DFT results

According to hybrid DFT (HSE06), MgSe2O5 [Pbcn] (remark: without LO-TO splitting) has a highest zone-center phonon of 939 cm-1.
At the DFT (r2SCAN) level, NaHF2 [I4/mcm] (remark: without LO-TO splitting) shows a highest zone-center phonon of 1392 cm-1. When NaHF2 (R-3m) is measured, the highest zone-centre phonon is 1500 cm⁻¹ (A2u, HF2 asymmetric stretch, broad band, vibrational and neutron spectroscopy).
At the DFT (r2SCAN) level, NaAgAs2S4 [C2] (remark: without LO-TO splitting) shows a highest zone-center phonon of 372 cm-1.
According to r2SCAN+D4, Ac1 Br1 Te1 [No. 59] (remark: without LO-TO splitting) has a highest zone-center phonon of 137 cm-1.
At the r2SCAN+rVV10 level, Cs2KLuF6 [Fm-3m] (remark: without LO-TO splitting) shows a highest zone-center phonon of 511 cm-1.
According to DFT (r2SCAN), Hg1 O6 Sr1 Ti2 [No. 26] (remark: without LO-TO splitting) has a highest zone-center phonon of 799 cm-1.
According to DFT (r2SCAN), As1 Ru1 Ta1 [No. 216] (remark: without LO-TO splitting) has a highest zone-center phonon of 244 cm-1.
According to r2SCAN+rVV10, AsTeI [C2/m] (remark: without LO-TO splitting) has a highest zone-center phonon of 218 cm-1.
At the r2SCAN+rVV10 level, Ca1 S2 Sn1 [No. 141] (remark: without LO-TO splitting) shows a highest zone-center phonon of 234 cm-1.
At the r2SCAN+rVV10 level, As2 Cd1 K4 [No. 166] (remark: without LO-TO splitting) shows a highest zone-center phonon of 261 cm-1.
At the DFT (r2SCAN) level, Li1 O6 Ta1 W1 [No. 102] (remark: without LO-TO splitting) shows a highest zone-center phonon of 944 cm-1.
At the DFT (r2SCAN) level, elpasolite K2LiAlF6 (remark: without LO-TO splitting) shows a highest zone-center phonon of 572 cm-1.
According to DFT (r2SCAN), Li1 P2 Sb1 Se6 [No. 163] (remark: without LO-TO splitting) has a highest zone-center phonon of 480 cm-1.
At the r2SCAN+D4 level, Nb2 O7 Te1 [No. 5] (remark: without LO-TO splitting) shows a highest zone-center phonon of 930 cm-1.
According to r2SCAN+rVV10, KPb2SbTe4 [R-3m] (remark: without LO-TO splitting) has a highest zone-center phonon of 155 cm-1.
At the DFT (r2SCAN) level, lutetium borate [No. 146] (remark: without LO-TO splitting) shows a highest zone-center phonon of 1239 cm-1.
According to DFT (r2SCAN), Br1 S1 Y1 [No. 62] (remark: without LO-TO splitting) has a highest zone-center phonon of 285 cm-1.
At the DFT (r2SCAN) level, O6 Rh1 Sr2 Ta1 [No. 14] (remark: without LO-TO splitting) shows a highest zone-center phonon of 840 cm-1.
At the r2SCAN+rVV10 level, Au1 K1 Se1 [No. 67] (remark: without LO-TO splitting) shows a highest zone-center phonon of 249 cm-1.
At the DFT (r2SCAN) level, C3 In2 N6 [No. 12] (remark: without LO-TO splitting) shows a highest zone-center phonon of 2105 cm-1.
At the DFT (r2SCAN) level, Ga5 Ge1 P3 S1 [No. 20] (remark: without LO-TO splitting) shows a highest zone-center phonon of 378 cm-1.
At the DFT (r2SCAN) level, CsAsF6 [R-3] (remark: without LO-TO splitting) shows a highest zone-center phonon of 673 cm-1.
At the DFT (r2SCAN) level, lithium fluoroborate [No. 141] (remark: without LO-TO splitting) shows a highest zone-center phonon of 1093 cm-1.
At the DFT (r2SCAN) level, F7 Lu2 Rb1 [No. 119] (remark: without LO-TO splitting) shows a highest zone-center phonon of 544 cm-1.